1. orthorhombic Ni3Au5 (Cmmm), palladium-on-gold substitution (site 1 of 3), 1/20 substitution: MACE-MPA-0 (machine-learned potential) substitution energy -0.27 eV
2. MgPd2Au5 (Pbam), Ni substituting for Pd, 1 in 8: DFT (PBEsol) substitution energy 0.78 eV